Calculated properties

Within G0W0@r²SCAN, with the vacuum from r²SCAN, the (001) surface of K2NiF4-type Ca2SiO4 (I4/mmm) is found to have a G₀W₀ ionisation potential (IP) of 5.62 eV and an electron affinity χ at the G_0W_0 level of -1.83 eV.
A (100) slab of defect chalcopyrite Ga2HgS4 was studied in band alignment in G0W0 (on r²SCAN's bands) (remark: about 0.6 eV less on a face of like energy), where its G₀W₀ ionisation potential (IP) equals 8.04 eV and its electron affinity χ of the lowest-energy surface from G_0W_0 equals 5.01 eV.
A (211) slab of La2Zr2O7 (lanthanum zirconium oxide) (Fd-3m, no. 227) was studied in band alignment in G0W0 (on r²SCAN's bands) (remark: a learned potential puts a cut that couldn't be used 0.40 J/m² lower), where its G₀W₀ ionisation potential (IP) equals 6.77 eV and its electron affinity χ at the G_0W_0 level equals 0.76 eV.
The (100) surface of Sc2I3 (C2/m) was studied in band alignment in G0W0 (on r²SCAN's bands) (remark: about 0.6 eV more on a face of like energy), where its G₀W₀ ionisation potential (IP) equals 4.64 eV and its electron affinity χ of the lowest-energy surface from G_0W_0 equals 3.54 eV.
A (001) slab of SmKGeSe4 (P21, no. 4) was studied in band alignment in G0W0 (on r²SCAN's bands) (remark: 4f levels left out), where its G₀W₀ ionisation potential (IP) equals 5.08 eV, its electron affinity χ at the G_0W_0 level equals 1.92 eV, its G0W0 driving force for photocatalytic hydrogen evolution at pH 7 equals 2.11 eV, its E(O2/H2O) − E_VBM (G0W0, pH 7) equals -0.17 eV and its min(HER margin, OER margin) at pH = 7 (G0W0, lowest-energy facet) equals -0.17 eV.
Within band alignment in G0W0 (on r²SCAN's bands), the (11-1) surface of Al2Ge2O7 (C2/c) is found to have a G₀W₀ ionisation potential (IP) of 10.34 eV and an electron affinity χ of the lowest-energy surface from G_0W_0 of 3.26 eV.
Within band alignment in G0W0 (on r²SCAN's bands), a (010) slab of In2Ge2O7 (P21/c, no. 14) (remark: about 0.5 eV more on a face of like energy) is found to have a G₀W₀ ionisation potential (IP) of 9.56 eV and an electron affinity χ of the lowest-energy surface from G_0W_0 of 5.15 eV.
Within band alignment in G0W0 (on r²SCAN's bands), a (010) slab of Ba2SmInSe5 (barium samarium indium selenide) (Cmc21, no. 36) (remark: 4f levels left out) is found to have a G₀W₀ ionisation potential (IP) of 6.99 eV, an electron affinity χ at the G_0W_0 level of 4.56 eV, a G0W0 driving force for photocatalytic hydrogen evolution at pH 7 of -0.54 eV, an E(O2/H2O) − E_VBM (G0W0, pH 7) of 1.73 eV and a min(HER margin, OER margin) at pH = 7 (G0W0, lowest-energy facet) of -0.54 eV.
A (001) slab of ErBiO3 (erbium bismuth oxide) (Ibca, no. 73) (against: water) was studied in band alignment in G0W0 (on r²SCAN's bands) (remark: about 0.9 eV more on a face of like energy; a learned potential puts a cut that couldn't be used 0.12 J/m² lower; 4f levels left out), where its G₀W₀ ionisation potential (IP) equals 4.76 eV, its electron affinity χ at the G_0W_0 level equals 1.14 eV, its E(O2/H2O) − E_VBM (G0W0, pH 7) equals -0.49 eV and its min(HER margin, OER margin) at pH = 7 (G0W0, lowest-energy facet) equals -0.49 eV.
A (100) slab of Sr3In2P4 (strontium indium phosphide) (Pnnm, no. 58) was studied in band alignment in G0W0 (on r²SCAN's bands), where its G₀W₀ ionisation potential (IP) equals 4.12 eV and its electron affinity χ of the lowest-energy surface from G_0W_0 equals 2.58 eV.
Within band alignment in G0W0 (on r²SCAN's bands), a (111) slab of Ca2GeO4 (Pbam, no. 55) (remark: about 1.6 eV more on a face of like energy) is found to have a G₀W₀ ionisation potential (IP) of 6.96 eV and an electron affinity χ of the lowest-energy surface from G_0W_0 of 1.61 eV.
Within band alignment in G0W0 (on r²SCAN's bands), a (11-20) slab of ordered Hg0.2Cd0.8S (R3m, no. 160) is found to have a G₀W₀ ionisation potential (IP) of 6.88 eV and an electron affinity χ of the lowest-energy surface from G_0W_0 of 5.22 eV.
A (001) slab of InSbSe (Pnma, no. 62) was studied in band alignment in G0W0 (on r²SCAN's bands), where its G₀W₀ ionisation potential (IP) equals 6.24 eV and its electron affinity χ of the lowest-energy surface from G_0W_0 equals 5.05 eV.
Within band alignment in G0W0 (on r²SCAN's bands), a (010) slab of Tl2Li2GeTe4 (Ibam, no. 72) (atoms: as cut) is found to have a G₀W₀ ionisation potential (IP) of 4.48 eV and an electron affinity χ at the G_0W_0 level of 3.26 eV.
Within band alignment in G0W0 (on r²SCAN's bands), a (001) slab of monoclinic NbAlO4 is found to have a G₀W₀ ionisation potential (IP) of 8.84 eV and an electron affinity χ of the lowest-energy surface from G_0W_0 of 2.91 eV.
Within band alignment in G0W0 (on r²SCAN's bands), the (110) surface of La3GaO6 (Cmc21) is found to have a G₀W₀ ionisation potential (IP) of 6.16 eV and an electron affinity χ of the lowest-energy surface from G_0W_0 of 0.01 eV.
A (11-20) slab of AlZnSbTe (R3m, no. 160) was studied in band alignment in G0W0 (on r²SCAN's bands), where its G₀W₀ ionisation potential (IP) equals 5.85 eV, its electron affinity χ at the G_0W_0 level equals 3.57 eV, its G0W0 driving force for photocatalytic hydrogen evolution at pH 7 equals 0.46 eV, its E(O2/H2O) − E_VBM (G0W0, pH 7) equals 0.60 eV and its min(HER margin, OER margin) at pH = 7 (G0W0, lowest-energy facet) equals 0.46 eV.
A (010) slab of Pb2CaO2Br2 (C2/m, no. 12) was studied in band alignment in G0W0 (on r²SCAN's bands) (remark: about 1.3 eV more on a face of like energy), where its G₀W₀ ionisation potential (IP) equals 6.33 eV and its electron affinity χ at the G_0W_0 level equals 2.43 eV.
A (101) slab of BaSe3 (barium selenide) (P-421m, no. 113) was studied in band alignment in G0W0 (on r²SCAN's bands) (remark: about 0.8 eV more on a face of like energy), where its G₀W₀ ionisation potential (IP) equals 5.73 eV and its electron affinity χ of the lowest-energy surface from G_0W_0 equals 3.45 eV.
Within band alignment in G0W0 (on r²SCAN's bands), a (10-11) slab of CaMg2Sb2 (calcium magnesium antimonide) (P-3m1, no. 164) is found to have a G₀W₀ ionisation potential (IP) of 4.55 eV and an electron affinity χ of the lowest-energy surface from G_0W_0 of 2.70 eV.
Within band alignment in G0W0 (on r²SCAN's bands), a (110) slab of AlZnON (Pmn21, no. 31) is found to have a G₀W₀ ionisation potential (IP) of 7.52 eV and an electron affinity χ of the lowest-energy surface from G_0W_0 of 3.18 eV.
A (001) slab of Bi2TbO4Br (P4/mmm, no. 123) was studied in band alignment in G0W0 (on r²SCAN's bands) (remark: 4f levels left out), where its G₀W₀ ionisation potential (IP) equals 7.95 eV and its electron affinity χ of the lowest-energy surface from G_0W_0 equals 5.28 eV.
A (11-20) slab of BiZnO3 (bismuth zinc oxide) (R3, no. 146) was studied in band alignment in G0W0 (on r²SCAN's bands) (remark: from the mean of two faces 0.4 eV apart), where its G₀W₀ ionisation potential (IP) equals 6.63 eV and its electron affinity χ of the lowest-energy surface from G_0W_0 equals 5.09 eV.
The (010) surface of InAsTe3 (Cmc21) was studied in band alignment in G0W0 (on r²SCAN's bands), where its G₀W₀ ionisation potential (IP) equals 5.68 eV and its electron affinity χ of the lowest-energy surface from G_0W_0 equals 5.14 eV.